| Compound | Symmetry | Method | Result |
|---|---|---|---|
| AlNbY | P4/nmm | r2SCAN | interband ε2 (0.5 eV) 41; interband ε2 (0.75 eV) 37; interband ε2 (1 eV) 36; interband ε2 (1.25 eV) 31; interband ε2 (1.5 eV) 21; interband ε2 (2 eV) 16 |
| InAlB$_2$O$_6$ | R$\bar{3}$ | HSE06 | theoretical least direct gap 6.06 eV; theoretical band gap with spin-orbit coupling 6.01 eV |
| Rh$_4$FeZrMg$_2$ | P4/mmm | r2SCAN | magnetisation 0.41 T; spin polarisation at Fermi level 9 % |
| MgRh4Ga3 | Pmmm | r2SCAN | permittivity at 633 nm (ε1) 2.9; permittivity at 633 nm (ε2) 18 |
| L12 PbPd$_3$ | - | r2SCAN | interband ε2 (0.5 eV) 32; interband ε2 (0.75 eV) 36; interband ε2 (1 eV) 36; interband ε2 (1.25 eV) 45; interband ε2 (1.5 eV) 70; interband ε2 (2 eV) 34 |
| CsCl-type ThAs | - | r2SCAN | nearest neighbours (Th–As) 3.17 Å |
| Lu2Ge2O7 | P-1 | r2SCAN | nearest neighbours (Ge–O) 1.74 Å; nearest neighbours (Lu–O) 2.18 Å |
| La$_6$Si$_2$Te$_3$S | C2/m | r2SCAN+rVV10 | interband ε2 (3 eV) 7.8; interband ε2 (5 eV) 8.5 |
| Ta$_2$ScSr$_3$O$_9$ | P$\bar{3}$m1 | r2SCAN | bulk modulus 177 GPa |
| CuSb$_2$Xe$_4$F$_{20}$ | I$\bar{4}$ | r2SCAN+U+rVV10 | theoretical least direct gap 2.98 eV; theoretical band gap with spin-orbit coupling 2.80 eV |
| CaMnF5 | C2/c | HSE06 | theoretical band gap 3.86 eV |
| Eu$_2$SiS$_4$ | P2$_1$/m | r2SCAN | electron mass (at 2° from c) 0.44 m_e; electron mass (along b) 0.67 m_e; electron mass (at 2° from the normal to the bc plane) 1.0 m_e |